InGaZnO4 (amorphous, low density, 4.75 g/cm³), Ga atom (bonded to 5 O; 3.78 Å from the defect) at interstitial H (charge +1; as a hydroxyl; nearest metals Ga at 2.4 Å, In at 2.6 Å, Zn at 2.8 Å, Ga at 3.2 Å and Zn at 3.3 Å)
functional: LAK on r2SCAN geometries
remark: such values missed their lab check; a learned potential made the glass
C_Q (e²qQ/h) of ⁷¹Ga: -7.1 MHz